{"compound": "NiSn", "space_group": "P6_3/mmc", "method": "HSE06 hybrid DFT", "remark": "without LO-TO splitting", "maximum zone-center phonon frequency (no LO-TO splitting) [cm^-1]": 264}
{"compound": "VNbMoP3", "space_group": "R3", "system": "-0.8% biaxial strain parallel to (0001)", "method": "DFT (PBEsol)", "remark": "without LO-TO splitting", "maximum zone-center phonon frequency (no LO-TO splitting) [cm^-1]": 422}
{"compound": "Y3CuZn2", "space_group": "P4/mmm", "method": "HISS", "remark": "without LO-TO splitting", "maximum zone-center phonon frequency (no LO-TO splitting) [cm^-1]": 160}
{"compound": "TiWSi2", "space_group": "Pmn21", "method": "DFT (PBEsol)", "remark": "without LO-TO splitting", "maximum zone-center phonon frequency (no LO-TO splitting) [cm^-1]": 428}
{"compound": "PtLiAgSb", "space_group": "F-43m", "system": "on the lattice of PtPdAgSb", "method": "HSE06 hybrid DFT", "remark": "without LO-TO splitting", "maximum zone-center phonon frequency (no LO-TO splitting) [cm^-1]": 291}
{"compound": "Sb4AlNAs4", "space_group": "I-4", "system": "+1% strain applied along the [110] axis", "method": "PET-OMAD-S (machine-learned potential)", "remark": "doubtful: the cells may differ in a second way, such as a distortion that only some of them made, so their differences needn't come from the stated change; without LO-TO splitting", "maximum zone-center phonon frequency (no LO-TO splitting) [cm^-1]": 377}
{"compound": "BiO2", "space_group": "C2/c", "system": "-0.8% strain applied along the [100] axis", "method": "DFT (PBEsol)", "remark": "without LO-TO splitting", "maximum zone-center phonon frequency (no LO-TO splitting) [cm^-1]": 639}
{"compound": "Nb2RuNi", "space_group": "P4/mmm", "method": "r2SCAN meta-GGA", "remark": "without LO-TO splitting", "maximum zone-center phonon frequency (no LO-TO splitting) [cm^-1]": 257}